Crystal; Symmetry; Method; Remark; Conduction-band effective mass [m_e]
ordered Rb2S0.5Te0.5; R-3m; DFT-PBEsol; -; 0.31
ordered Ag2HgSiTe2.5Se1.5; P1; DFT (r2SCAN); -; 0.16
Ba2HfPdO6; Fm-3m; optB88-vdW; doubtful; 0.42
BIn3P3Sb; Amm2; AK13; -; 0.11